Simulation summary

[r²SCAN] P3 S2 Sb1 Sc6 [C2/m, No. 12]: imaginary part of the interband dielectric function at 3 eV = 11, imaginary part of the interband dielectric function at 5 eV = 8.4
[r²SCAN] Cu1 Hf1 Si1 [I4/mmm, No. 139]: ε′(633 nm) = 7.4, imaginary dielectric function ε2(633 nm) = 18
[r²SCAN] Ag2 Ba1 P4 [Fddd, No. 70]: optical absorption per unit volume of a small spherical particle in water between 400 and 700 nm = 7.4 μm²/μm³, optical absorption per unit volume of a small spherical particle in water between 700 and 1350 nm = 3.3 μm²/μm³
[HSE] blödite-type Na2Co(SO4)2·4H2O: computed VBM–CBM gap = 5.10 eV
[r²SCAN] Ir6 Sc1 Zr5 [C2/m, No. 12]: imaginary part of the interband dielectric function at 3 eV = 14, imaginary part of the interband dielectric function at 5 eV = 13
[r²SCAN+U+rVV10] Cl8 Cs3 W1 [Cmc21, No. 36]: onset of opposite-spin states below the top of the valence band = 0.07 eV, spin splitting between the conduction band edges = 0.71 eV
[HSE] Bi1 Cl6 Cs1 K2 [C2/c, No. 15]: computed VBM–CBM gap = 4.80 eV
[r²SCAN] C1 La1 Mn2 Si2 Y1 [Cm, No. 8]: ΔHf = -0.59 eV/atom
[r²SCAN] Y1 Zr3 [Cmcm, No. 63]: electron occupation of the 4d subshell per yttrium atom = 2.2, band center ε_4d − EF of occupied Y states = -1.31 eV, electron occupation of the 4d subshell per zirconium atom = 3.0, band center ε_4d − EF of occupied Zr states = -1.22 eV
[r²SCAN+rVV10] PdSb2F12 [P-1]: elastic constant C45 = -0.9 GPa, elastic constant C46 = -2.5 GPa, elastic constant C56 = -2.1 GPa
[r²SCAN+rVV10] Cl7 Tl4 Y1 [C2/m, No. 12]: average electron effective mass = 0.83 mₑ
[r²SCAN] Au4 Ga2 Y3 [C2/m, No. 12]: ΔHf = -0.89 eV/atom